The band of the Si-O stretch of O bonded to Hf and Si (one mode per cell) at the reacting site after the step O-H* + Hf(OMe)4 → O-Hf(OMe)3* + MeOH on SiO2(101) (α-cristobalite, 4.9 single silanols/nm²) (slab model with a cell area of 1.6 nm²) was studied in r²SCAN+rVV10 (remark: not checked against measurements; the product may have lower forms), where its surface-normal component of the infrared intensity per cell equals 510 km/mol.

The band of the Si-C stretch of CH3 bonded to Si (mixed with the wag of SiH2 bonded to C and Ge; one mode per cell) at the reacting site after the step SiH3CH3(g) → SiH2CH3* + H* (at neighbouring atoms of two dimers in one row (bare Ge and bare Ge)) on clean (2 × 1) Si(001) surface (slab model with a cell area of 2.4 nm²) was studied in r²SCAN+rVV10 (remark: not checked against measurements; this method's intensities are noisy on Si and Ge, and weak ones by twofold or more; the product may have lower forms), where its surface-normal component of the infrared intensity per cell equals 3.4 km/mol.